Calculated properties

Ba₄O₁₅Ta₇ [P4/mmm, no. 123] / DFT-r2SCAN / mass density 9.76 g cm⁻³ / formation energy ΔEcp relative to the most competing phases 29 meV per atom / cohesive energy 7.04 eV per atom / DOS(EF) 0.17 per eV per atom
Au₄Cu₂Ir₁₅Ni₆ [C2/m, no. 12] / DFT-r2SCAN / mass density 18.46 g cm⁻³ / formation energy ΔEcp relative to the most competing phases 58 meV per atom / cohesive energy 5.75 eV per atom / DOS(EF) 0.82 per eV per atom
Al₂AsCs₂RbSe₃ [P2₁2₁2₁, no. 19] / r2SCAN+rVV10 / mass density 3.96 g cm⁻³ / formation energy ΔEcp relative to the most competing phases 42 meV per atom / cohesive energy 3.54 eV per atom
Cr₂O₆Pd [Cmmm, no. 65] / DFT-r2SCAN / mass density 5.79 g cm⁻³ / cohesive energy 4.72 eV per atom / DOS(EF) 0.062 per eV per atom
Ir₃Th₄ [I-43d, no. 220] / DFT-r2SCAN / mass density 14.14 g cm⁻³ / cohesive energy 7.35 eV per atom / DOS(EF) 1.08 per eV per atom
Ge₂₄HfO₇₂Si₁₁ [P222, no. 16] / DFT-r2SCAN / mass density 3.42 g cm⁻³ / formation energy ΔEcp relative to the most competing phases 91 meV per atom / cohesive energy 5.44 eV per atom
O₅V₂ [Cc, no. 9] / r2SCAN+U / mass density 3.21 g cm⁻³ / formation energy ΔEcp relative to the most competing phases 15 meV per atom; vs lab value: O5V2 (orthorhombic, Pmmn): density = 3.35 g/cm³
Al₂Au₂Hf₃NiSn [Imm2, no. 44] / DFT-PBEsol / mass density 10.96 g cm⁻³ / formation energy ΔEcp relative to the most competing phases 73 meV per atom